compound, symmetry, system, method, remark, result
the reaction MoO2(HBr)(NH2)* → MoO2(NH2)* + HBr* on Mo/N-terminated β-Mo2N(001), -, -, optB88-vdW//rev-vdW-DF2, this method puts whole depositions too far uphill, reaction energy with each species adsorbed separately -0.06 eV
the reaction SiH2OH* → SiHOH* + H* on Si-terminated Mo3Si(110), -, -, r²SCAN+rVV10//rev-vdW-DF2, the same calculation in rev-vdW-DF2 missed its lab check; the top lies below the separated reactants or products, forward activation barrier from the adsorbed reactant 0.12 eV
"stack of α-In2Se3-type Ga2Se3 (fourfold side up), α-In2Se3-type Ga2Se3 (fourfold side up) and α-In2Se3-type Ga2Se3 (fourfold side down) (bottom to top) in AcBbA BaCcB CaAbC stacking", -, "stacking notation starts at the bottom, capitals mark anions", rev-vdW-DF2, "not checked against measurements; rough, as the gap is nearly or fully closed; a negative gap means that bands overlap", calculated energy band gap -0.03 eV
Cu3Au, No. 221, "slip by 1/2[110] on the (001) plane, glide plane in the 1.87 Å interlayer gap", r²SCAN, not checked against measurements, "unstable stacking fault energy γ_usf with relaxation only normal to the slip plane 691 mJ/m²; fraction of the full slip at which the generalized stacking fault energy peaks, relaxed only along the normal 0.5; ideal shear strength (atoms relaxed only normal to the slip plane) 8.96 GPa; generalised stacking fault energy at complete slip, with relaxation restricted to the normal direction 34.5 mJ/m²"
gaseous PBr3, -, -, PBE0-D3(BJ), -, dipole moment 0.32 D; E_HOMO -7.86 eV; calculated ΔE_HOMO-LUMO 5.73 eV; zero-point vibrational energy 9.5 kJ mol⁻¹; S°(298 K) 346 J/(mol K); harmonic wavenumber of the strongest infrared band 403 1/cm
a-Al2O3 with a surface OH coverage of 7.2 per nm², -, "reaction MoF6 → MoF5* + F* at a full inhibitor layer of acetic acid (bound by AcOH + OH* → C2H3O2* + H2O; 5.4 per nm²), less one molecule per cell,, 1.11 nm² periodic slab model", HSE06-D3(BJ)//r²SCAN+rVV10, not checked against measurements; one patch of a glass that a learned potential made; other bonds change too; the reference layer relaxed to a lower form; the slab has a lower form, E(adsorbed products) − E(separated reactants) 0.83 eV
"restructured, hydroxylated h-La2O3(0001) surface bearing OH, after uptake of 6.7 HF molecules per nm²", -, in-plane supercell area: 1.20 nm2, r²SCAN+rVV10, "a rebuilt layer, which a real surface needn't reach; from a provisional projection", "mean F-La ICOHP for added F bonded to 2 La -3.20 eV; mean ICOBI per F–La bond, added F with 2 La neighbours 0.38"
interstitial H in amorphous In-Ga-Zn-O with an In:Ga:Zn atomic ratio of 2:1:1, -, -, r²SCAN, "a learned potential made the glass; not checked against measurements; some of its traps are shallow in r2SCAN, and may ionise in a larger cell", standard deviation among sites of the energy of the hydroxyl form with two neighbouring trapped electrons minus that of the hydride form in the -1 charge state 0.41 eV
gaseous Ta(OH)2⁺, -, "triplet, cation of: dihydroxotantalum", ωB97X-D3(BJ), a ground state's spin is unsure, Hirshfeld atomic charge of Ta 1.04 e; net Hirshfeld charge per coordinated OH group -0.02 e; spin population (Hirshfeld) of the tantalum atom 1.94; Hirshfeld spin per OH ligand 0.03
"hydroxylated ZrO2(-111) in the monoclinic phase, with 4.5 bridging OH/nm²", -, "reaction [C6H6N]* + MoCl5 → Cl* + [C6H6N]MoCl4* at a full inhibitor layer of aniline (bound by aniline + OH* → C6H6N* + H2O; 2.3 per nm²), lateral cell area 1.33 nm², under 10 Pa of gas", transition-state theory on r²SCAN+rVV10, "not checked against measurements; from a constrained structure, not a true saddle; with estimated vibrations", base-10 logarithm of the Arrhenius A factor for reaction from the adsorbed precursor state in s⁻¹ at 400 °C 13.2; log10[k(400 °C)/s⁻¹] for the adsorbed precursor state reacting 8.2
a shorted capacitor of tetragonal (P4mm) BaTiO3 (001) between Pt(001) electrodes, -, "16 cation planes thick, ending in TiO2 below and BaO above, fcc Pt strained to fit the film, abrupt single-domain model, polarized toward the top interface", r²SCAN+rVV10, the same calculation in HSE06 missed its lab check, electron SBH at the interface on the tail side of the polarization vector 0.46 eV; Φn (P pointing toward the interface) 1.07 eV; hole barrier Φh at the interface with negative bound polarization charge 1.77 eV; Schottky barrier for holes ΦBp (P toward the contact) 1.17 eV
baddeleyite-type HfO2, -, "Co_Hf center, charge +2, spin 3/2, about C1 symmetry, nucleus: O with 1 Co at 1.97 Å and 2 Hf at 2.30 to 2.44 Å, 1.97 Å from the atom with the most spin", HSE, "a lower, rearranged state exists; the ground state is unsure", "Fermi contact hyperfine coupling a_iso of ¹⁷O -21.4 MHz; axial component of the ¹⁷O hyperfine tensor, (A∥ − A_iso)/2 -43.1 MHz; eQV_zz/h at the ¹⁷O nucleus -13.1 MHz; asymmetry parameter η 0.54; ∫(ρ↑ − ρ↓) dV over the atom's Voronoi cell 0.905 electrons; integrated s spin density inside the atomic PAW sphere 0.014 electrons"